Simulation summary

Formula; System; Theory; Remark; Result
Rh growth on Rh(211) by thermal ALD with sequential exposures to Rh(hexafluoroacetylacetonate)(CO)₂ and NH₃; doses: 10 Pa for 2 s then 100 Pa for 10 s, with 5 s purges, hfac: hexafluoroacetylacetonate; a mean-field microkinetic model on optB88-vdW//rev-vdW-DF2 (worse than guessing on published processes); "this model missed its lab check; every site acts as a step edge in the model; the precursor already loosens a ligand as it lands; the model has no sink for the precursor's carbon, so any that stays limits growth; no growth of Rh, with solid C favoured; that may be false, as this functional puts deposition too far uphill; not yet steady"; net per-cycle Rh growth at 100 °C 0.025 atoms/nm²
thermal ALD of RhAl on Al/Rh-terminated RhAl(110) from Rh(acac)(CO)2, then AlH3(N(CH3)3); doses: 10 Pa for 2 s then 100 Pa for 10 s, with 5 s purges, acac: acetylacetonate; a mean-field microkinetic model on r²SCAN+rVV10//rev-vdW-DF2 (worse than guessing on published processes); "this model missed its lab check; the model has no sink for the precursor's carbon, so any that stays limits growth; saturation is unsure, as dense layers rebuild the surface; the cycles deposit an excess of the co-reactant's metal, with solid Al2O3 favoured; the co-reactant alone keeps depositing its own metal"; "net per-cycle Rh growth at 200 °C 0.00 atoms/nm²; net per-cycle Rh growth at 300 °C 0.032 atoms/nm²"